Computed values

compound	symmetry	case	method	remark	result
CsLaNF	R3m, No. 160	(11-20) facet, 7.7 Å thick film	r2SCAN meta-GGA	-	calculated band-gap energy 1.02 eV
ordered Ge0.25Si0.75O2	Cmmm, No. 65	V_O^0 defect (site 2 of 3), vs. pure elements, 24 atoms/cell	DFT-LDA	doubtful: it includes the strain energy of another functional's geometry	formation energy E_f 5.77 eV
ordered Ge0.5Si2.5N4	Pm, No. 6	V_N^0 defect (site 3 of 8), vs. pure elements, 28 atoms/cell	SevenNet-0 (machine-learned potential)	-	formation energy E_f 4.05 eV
PtNi3Al4	P4/mmm	neutral Pt-on-Al antisite (13-fold site), 32-atom cell	r2SCAN meta-GGA	-	DOS near EF (about ±0.4 eV) 0.433 states/eV per atom
ordered Sn0.5Ge0.5	P-3m1, No. 164	(10-10) facet, hydrogen-terminated film, 11.1 Å thick	DFT (PBEsol)	-	excess energy per unit surface area vs. the bulk and free H2 molecules 0.214 J/m²
ordered Ge0.625Si0.375	Pmm2, No. 25	-	r2SCAN meta-GGA	-	cell length a 3.945 Å; b-axis lattice constant 7.893 Å; c-axis lattice parameter 5.567 Å
SnGeCSiO8	Imm2, No. 44	-	DFT (PBEsol)	doubtful: the cell and its end members may not have kept one structure	ΔE_mix vs. Imm2 SnGe2SiO8 and Imm2 SnC2SiO8 192.9 meV atom⁻¹
Mo2CoPtSi8	P2/m, No. 10	-	WC	-	DOS near EF (about ±0.4 eV) 0.336 states/eV per atom
Ge4STe3	Cm	-	DFT (PBE)	-	B0 31 GPa
Co2Cu	C2/m	-	MEAM (force field)	-	lowest optical phonon frequency at Γ (imaginary shown as negative) 129.8 cm^-1
IrCu5Al6	Pmmm, No. 47	-	DFT (PBEsol)	-	DOS near EF (about ±0.4 eV) 0.237 states/eV per atom
Si3As4	P-43m, No. 215	V_Si^0 defect, simulation box of 28 atoms	DFT-LDA	-	mean outward relaxation of the nearest neighbours around the defect -0.630 Å; greatest distance moved by any host atom 0.822 Å
GeSnO4	Cmmm	Sb substituting for Ge, 1 in 4	DFT (PBE)	-	substitution energy 1.16 eV
BAl2As2Sb	Imm2, No. 44	(100) facet, 7.8 Å thick film	DFT-LDA	doubtful: it includes the strain energy of another functional's geometry	surface formation energy 0.93 J/m²
Mg2SnSiO6	R3	-	HSE06@PBE	-	calculated maximum bandgap in the neighbourhood of the Fermi energy 5.302 eV; calculated HOMO-LUMO gap 5.302 eV
Na3Cl2Br	I4/mmm, No. 139	(110) facet, 11.4 Å thick film	PBE0@PBE	-	EA 1.18 eV